Computed values

| formula | symmetry | case | method | remark | result |
|---|---|---|---|---|---|
| interstitial H in amorphous InGaZnO4 of low density (4.75 g/cm³) | - | charge -1, with H bonded to In at 1.79 Å, and 2.59 Å from the nearest O | r²SCAN | a learned potential made the glass; this method's wavenumbers just missed their lab check | highest harmonic vibrational frequency of H 1496 1/cm; q<sub>Bader</sub>(H) -0.42 e |
| the second intermediate in the aqueous oxidation of the Ga-P bond of GaCl2(H2O)-PH2 (a cluster model of GaP) by H2O2 | - | 3 further explicit waters, etchant at 1 mol/L, multistep oxidation; at this point: with the bond whole and no new group other than water on the metal after the oxidant has split | ωB97M-V/SMD//B3LYP-D4 | - | Wiberg bond index of the Ga–P bond to the leaving group 0.72; q<sub>IAO</sub>(central Ga) 0.83 e; leaving P atom charge (IAO) 0.88 e |
| the reaction SiHI* → SiH* + I* on Ni-terminated δ-Ni2Si(100) (axes b < a < c) | - | - | r2SCAN+rVV10//rev-vdW-DF2 | the same calculation in rev-vdW-DF2 missed its lab check | reaction barrier measured from the adsorbed reactant 0.39 eV |
| atomic Cl adsorbed on 4H-SiC(0001), with one H on each top Si atom | - | coverage 1.02 per nm² | r2SCAN+rVV10 | at best metastable, as a reacted form is lower in r2SCAN+rVV10; a bond of the surface opens | E<sub>def</sub>(surface) 3.59 eV; interaction energy between the deformed adsorbate and the deformed surface -3.58 eV; adsorption energy contribution from nonlocal vdW correlation -0.15 eV; ZPE change on adsorption 0.04 eV; largest harmonic wavenumber of the adsorbed species 551 1/cm |
| amorphous phase of ZrO<sub>2</sub> | - | one H2 molecule | PBE0-D3(BJ) on r2SCAN+rVV10 geometries | not checked against measurements; a learned potential made the glass; for the intact gas, which may also react with the glass | E<sub>sol</sub> (most stable site, vs. free gas, < 0 if bound, median of 5 cells) 0.02 eV |
| MFM capacitor of tetragonal (P4mm) KNbO<sub>3</sub> (001) with its Ru-terminated RuAl(001) top and bottom electrodes shorted | - | 17 cation planes thick, ending in KO, CsCl-type RuAl strained to fit the film, abrupt single-domain model | PBEsol on r2SCAN+rVV10 geometries | the same calculation in r2SCAN+rVV10 missed its lab check; the electrode is strained by up to 5.8%; sensitive to the k-mesh; carriers spilled into the film in r2SCAN+rVV10, so barriers and fields reflect a pinned band edge, not the interface; includes any change in the interface's bonding | change in electron Schottky barrier height on polarization reversal (P away from minus toward the electrode) 0.39 eV |
| C14 Cr<sub>2</sub>Ta | - | r2SCAN structure | r2SCAN + Boltzmann transport with a constant mean free path | not checked against measurements | orbital MR (B ⊥ I, Bλ = 100 T nm, three-axis average) 1.2 %; orbital MR (B ⊥ I, Bλ = 1000 T nm, three-axis average) 29 %; longitudinal orbital magnetoresistance Δρ/ρ at Bℓ = 100 T nm, averaged over three axes 0.38 %; longitudinal orbital magnetoresistance Δρ/ρ at Bℓ = 1000 T nm, averaged over three axes 7.0 % |
| gas-phase dissociative electron attachment e⁻ + HNEtMe → NEtMe + H⁻ | - | parent molecule: ethylmethylamine | r2SCAN-D4//ωB97X-D3(BJ) | not checked against measurements | thermochemical threshold E<sub>th</sub>(0 K) 3.01 eV |
| β-Si<sub>3</sub>N<sub>4</sub> | - | C-O pair (C<sub>Si</sub>–O<sub>i</sub>), charge -1, spin 1/2, about C1 symmetry, nucleus: N with 3 Si at 1.73 to 1.75 Å, 2.75 Å from the atom with the most spin | HSE06 | this charge is never the stable one | smallest-magnitude principal value of the ¹⁴N hyperfine tensor 1.82 MHz; ¹⁴N A-tensor eigenvalue of intermediate magnitude 1.84 MHz; largest-magnitude principal value of the ¹⁴N hyperfine tensor 6.93 MHz; part of the ¹⁴N hyperfine constant a<sub>iso</sub> due to core-electron spin polarization -1.45 MHz |
| Cu3Au-type Cu<sub>3</sub>Pd | - | (110) top surface, current in that plane and perpendicular to [001], single crystal with fully diffuse surfaces | r2SCAN + a Boltzmann size-effect model | not checked against measurements; its bulk resistivity comes from a calculation that missed its lab check | electrical resistivity at T = 295 K for a square cross-section interconnect line with 5 nm width 17.8 micro-ohm cm; electrical resistivity at T = 295 K for a square cross-section interconnect line with 10 nm width 10.5 micro-ohm cm; electrical resistivity at T = 295 K for a square cross-section interconnect line with 20 nm width 6.68 micro-ohm cm |
| gas-phase reaction SbH2(nPr) → SbH + C3H8 | - | - | PBE0-D3(BJ) | not checked against measurements | ΔH_298K for the reaction 67.9 kJ/mol; entropy change of the reaction at 298 K and 1 bar 135 J/(mol K) |
| the aqueous cleavage of the Si-H bond of Si-H at a corner of a ten-atom cage cut from silicon and capped with H, as on a (111) face (a cluster model of silicon) by HF | - | 3 further explicit waters, etchant at 1 mol/L, direct path with no adduct | ωB97M-V/SMD//B3LYP-D4 | this method missed its lab check | complexation free energy at 25 °C (reactant complex minus separated reactants) 28.4 kJ/mol; free energy barrier measured from the isolated reactants at 25 °C for forming Si–F and breaking Si–H with 3 H transfers 127.8 kJ/mol; relative free energy of the product complex (PC) at 25 °C, with the sum of the isolated reactants set to zero -23.6 kJ/mol |
| gaseous RhCl(PF3)2 | - | name: chlorobis(trifluorophosphine)rhodium | binary-encounter-Bethe (BEB) theory on Hartree-Fock orbitals with an ωB97M-V threshold | not checked against measurements; Hartree-Fock's electronic state may differ from DFT's | Maxwellian-averaged ionization rate coefficient at an electron temperature of 2 eV 3.1e-16 m³/s; Maxwellian-averaged ionization rate coefficient at an electron temperature of 3 eV 2.5e-15 m³/s; Maxwellian-averaged ionization rate coefficient at an electron temperature of 5 eV 1.7e-14 m³/s; Maxwellian-averaged ionization rate coefficient at an electron temperature of 10 eV 9.4e-14 m³/s |
| BaMg2 | P63/mmc | r2SCAN structure | LAK + Boltzmann transport with a constant relaxation time | the same calculation in r2SCAN missed its lab check on Hall coefficients for a constant mean free path; so anisotropic that a polycrystal's value can lie far from the mean | low-field ordinary Hall constant at 295 K for a field applied along the a direction (positive if hole-like) 5.19 ×10⁻¹⁰ m³/C; R<sub>H</sub> (ordinary, B → 0, B ∥ c, T = 295 K, negative if electron-like) 5.27 ×10⁻¹⁰ m³/C; low-field ordinary Hall constant at 295 K, averaged over field directions (positive if hole-like) 5.21 ×10⁻¹⁰ m³/C |
| amorphous In-Ga-Zn-O (In:Ga:Zn = 1:1:2) | - | O atom (bonded to 1 In and 3 Zn; to 2 In and 2 Zn without the defect; 3.83 Å from the defect) at an O vacancy holding two H (charge 0; as two H on metals; the missing O was bonded to 1 In and 3 Zn; nearest metals Zn at 1.8 Å, In at 2.1 Å, Zn at 2.1 Å, Zn at 2.6 Å and Zn at 3.5 Å) | HSE06 on r2SCAN geometries | such values missed their lab check; a learned potential made the glass | ¹⁷O quadrupole coupling constant (C_Q) -2.26 MHz |
| ZrAl<sub>3</sub> | I4/mmm, No. 139 | Ti-on-Al substitution (Ti<sub>Al</sub>), the 4c Al site, D023 structure | RPBE + defect scattering theory | not checked against measurements; it's magnetic in only some functionals | isotropic average of the dilute-limit defect resistivity per at.% 47.3 μΩ cm per at.% |